Calculated properties

At the CAM-B3LYP level, Na₂H₁₁PO₈ (space group Pmn2₁) (under uniaxial strain of +3% in the [100] direction, other dimensions fixed) shows a theoretical Eg of 10.15 eV. According to DFT-HSE06, Fe₅Co₆Ga (space group Immm) has a theoretical Eg of 0.00 eV. At the DFT-PBEsol level, In₄NSb₃ (space group I222) (under 8 GPa) shows a theoretical Eg of 0.00 eV. According to DFT-r2SCAN, Zn2MoO4 (space group C2/c) (+2.4% uniaxial strain along [010], other dimensions held) has a theoretical Eg of 0.84 eV. According to DFT-HSE06, Pt3Au (space group Cmmm) has a theoretical Eg of 0.00 eV. According to DFT-r2SCAN, copper(II) oxide (space group R3m) has a theoretical Eg of 0.00 eV. At the DFT-HSE06 level, Ga₂B₂N₃As (space group P3m1) (under 4 GPa) shows a theoretical Eg of 0.00 eV. According to TPSSh, ordered Cd₀.₇₅Zn₀.₂₅S₀.₇₅Te₀.₂₅ (space group P3m1) (under 4 GPa) has a theoretical Eg of 0.57 eV. At the DFT-r2SCAN level, TiFe₃Cd₂ (space group P4/mmm) (at the lattice parameters of TiFe₃Al₂) (remark: doubtful) shows a theoretical Eg of 0.00 eV. At the DFT-PBEsol level, CoNi₃GeSi₃ (space group Pm) shows a theoretical Eg of 0.00 eV. According to N12-SX, C₁₂H₁₂Br₂Cl₂CuN₂ (space group P1̄) ((001) biaxial strain, ε = -1.5%) has a theoretical Eg of 2.97 eV. According to DFT-r2SCAN, titanium tritelluride (space group P4/mmm) (+2% (110) biaxial strain, out-of-plane dimension fixed) has a theoretical Eg of 0.00 eV. According to DFT-PBEsol, TiCuAg3Al (space group Amm2) has a theoretical Eg of 0.00 eV. At the HSE06+D3 level, Ge2H4O2SSe (space group Pc) (at 2 GPa) shows a theoretical Eg of 3.30 eV. At the HISS level, Mn₄NiC₂As (space group P6̄m2) ((112̄0) biaxial strain, ε = +0.8%) shows a theoretical Eg of 0.00 eV. At the DFT-HSE06 level, BaSnCuSe₃ (space group P2₁/m) ((010) biaxial strain, ε = +1%) shows a theoretical Eg of 0.00 eV.